DFT results

At the GGA-PBEsol level, a substitutional iron impurity at the nickel site (Fe_Ni) in MgCeNi4 in F-43m (1/32 substitution) shows an a-axis lattice constant of 6.931 angstrom, a mean dopant–neighbour distance over the 6 closest atoms of 2.430 angstrom and a relative change in mean atomic volume of 0.233 %. According to r2SCAN meta-GGA, a substitutional palladium impurity at the rhodium site (Pd_Rh) (next to 4 Mg, 6 Rh and 4 Ti) in MgTi2Rh3 in P4/mmm (1/12 substitution) has an a-axis lattice constant of 3.114 angstrom, a unit-cell edge length c of 9.231 angstrom, a mean dopant–neighbour distance over the 14 closest atoms of 2.881 angstrom and a relative change in mean atomic volume of 0.506 %. At the GGA-PBEsol level, a substitutional ruthenium impurity at the cobalt site (Ru_Co) (next to 2 Co, 4 Fe and 6 Pd) in Fe2Co3Pd3 in P-4m2 (1/12 substitution) shows an a-axis lattice constant of 3.703 angstrom, a unit-cell edge length c of 7.285 angstrom, a mean dopant–neighbour distance over the 12 closest atoms of 2.630 angstrom and a relative change in mean atomic volume of 0.844 %. According to r2SCAN meta-GGA, a substitutional selenium impurity at the antimony site (Se_Sb) in AuSnSb in P213 (1/8 substitution) has an a-axis lattice constant of 6.675 angstrom, a mean dopant–neighbour distance over the 4 closest atoms of 2.761 angstrom and a relative change in mean atomic volume of -0.585 %. According to HSE06 hybrid DFT, CdZn3Se2Te2 in R3m has an a-axis lattice constant of 4.269 angstrom, a unit-cell edge length c of 41.81 angstrom, a theoretical density of 5.449 g/cm³, a ⟨dNN⟩ of 2.552 angstrom and a shortest interatomic distance of 2.465 angstrom. At the r2SCAN meta-GGA level, SrCoO2Br in Cmcm shows an a-axis lattice constant of 5.629 angstrom, a cell parameter along the b axis of 13.06 angstrom and a unit-cell edge length c of 5.253 angstrom. According to r2SCAN meta-GGA, a substitutional aluminum impurity at the zinc site (Al_Zn) in Sc3Cu2Zn3 in P-62m (1/9 substitution) has an a-axis lattice constant of 6.694 angstrom, a unit-cell edge length c of 3.544 angstrom, a mean dopant–neighbour distance over the 10 closest atoms of 2.869 angstrom and a relative change in mean atomic volume of 0.414 %. At the r2SCAN meta-GGA level, a substitutional sodium impurity at the calcium site (Na_Ca) in CaInAlF6 in P312 (1/6 substitution) shows an a-axis lattice constant of 5.563 angstrom, a unit-cell edge length c of 5.389 angstrom, a mean dopant–neighbour distance over the 6 closest atoms of 2.267 angstrom and a relative change in mean atomic volume of -4.855 %. According to r2SCAN meta-GGA, La2PtPd in R-3m has an a-axis lattice constant of 4.254 angstrom, a unit-cell edge length c of 20.85 angstrom, a theoretical density of 8.834 g/cm³, a ⟨dNN⟩ of 2.997 angstrom and a shortest interatomic distance of 2.986 angstrom. According to r2SCAN meta-GGA, Cd substituting for Cu in BaLaCuO4 in I4mm (1 in 5) has an a-axis lattice constant of 3.911 angstrom, a unit-cell edge length c of 13.30 angstrom, a mean dopant–neighbour distance over the 6 closest atoms of 2.195 angstrom and a relative change in mean atomic volume of 3.593 %. According to r2SCAN meta-GGA, a substitutional platinum impurity at the copper site (Pt_Cu) in Ca2CuO3 in Immm (x_Pt = 20%) has an a-axis lattice constant of 3.257 angstrom, a cell parameter along the b axis of 3.816 angstrom, a unit-cell edge length c of 12.13 angstrom, a mean dopant–neighbour distance over the 4 closest atoms of 2.009 angstrom and a relative change in mean atomic volume of 1.398 %. According to r2SCAN meta-GGA, Hg2SnSiP4 in I-4 has an a-axis lattice constant of 5.786 angstrom and a unit-cell edge length c of 11.11 angstrom. According to GGA-PBEsol, Mg2SSe in Pmmn has an a-axis lattice constant of 3.752 angstrom, a cell parameter along the b axis of 5.323 angstrom, a unit-cell edge length c of 7.523 angstrom, a theoretical density of 3.529 g/cm³, a ⟨dNN⟩ of 2.613 angstrom and a shortest interatomic distance of 2.588 angstrom. At the r2SCAN meta-GGA level, K3Sb2 in C2/c shows an a-axis lattice constant of 9.256 angstrom, a cell parameter along the b axis of 9.533 angstrom and a unit-cell edge length c of 9.266 angstrom. At the r2SCAN meta-GGA level, Ag substituting for Cd in CdGePAs in Cc (12.5% Ag) shows an a-axis lattice constant of 8.308 angstrom, a cell parameter along the b axis of 8.314 angstrom, a unit-cell edge length c of 6.835 angstrom, a mean dopant–neighbour distance over the 4 closest atoms of 2.527 angstrom and a relative change in mean atomic volume of -0.718 %. According to r2SCAN meta-GGA, Cs2SrPb2Se4 in C2/m has an a-axis lattice constant of 19.09 angstrom, a cell parameter along the b axis of 4.357 angstrom and a unit-cell edge length c of 9.076 angstrom. According to GGA-PBEsol, Pb substituting for La in rhombohedral LaAlO3 in R-3c (1 in 8) has an a-axis lattice constant of 5.359 angstrom, a unit-cell edge length c of 13.05 angstrom, a mean dopant–neighbour distance over the 12 closest atoms of 2.697 angstrom and a relative change in mean atomic volume of 0.237 %. According to r2SCAN meta-GGA, LiSrZnF6 in P312 has an a-axis lattice constant of 5.133 angstrom and a unit-cell edge length c of 5.235 angstrom. At the GGA-PBEsol level, B1 PuSb shows an a-axis lattice constant of 6.156 angstrom, a theoretical density of 10.42 g/cm³, a ⟨dNN⟩ of 3.078 angstrom and an average nearest-neighbor distance around Sb (CN = 6) of 3.078 angstrom. Experiment gives it a = 6.24 Å (NaCl type) and a density of 9.86 g/cm³ (fcc). At the r2SCAN meta-GGA level, a substitutional hafnium impurity at the niobium site (Hf_Nb) (site 1 of 5) in Nb5V3C3N5 in P3m1 (x_Hf = 20%) shows an a-axis lattice constant of 2.940 angstrom, a unit-cell edge length c of 22.26 angstrom, a mean dopant–neighbour distance over the 6 closest atoms of 2.269 angstrom and a relative change in mean atomic volume of 1.368 %. According to r²SCAN+D3(BJ), Hf3Se4Te2 in P3m1 has an a-axis lattice constant of 3.822 angstrom and a unit-cell edge length c of 19.25 angstrom. According to r2SCAN meta-GGA, a substitutional vanadium impurity at the cadmium site in zinc-blende CdS in F-43m (1/16 substitution) has an a-axis lattice constant of 5.872 angstrom, a mean dopant–neighbour distance over the 4 closest atoms of 2.389 angstrom and a relative change in mean atomic volume of -0.816 %. According to r2SCAN meta-GGA, MgSc2In in P4/mmm has an a-axis lattice constant of 4.587 angstrom and a unit-cell edge length c of 4.267 angstrom. At the r2SCAN meta-GGA level, NaMgIrH6 in F-43m shows an a-axis lattice constant of 6.808 angstrom.